## diffusion of the pair of substitutional Cl and a vacancy on N sites along the (11-21) twin boundary in WC-type TaN
RPBE results
remark: not checked against measurements; not relaxed in its magnetic state
segregation energy from the same defect in bulk TaN (negative if bound): -3.93 eV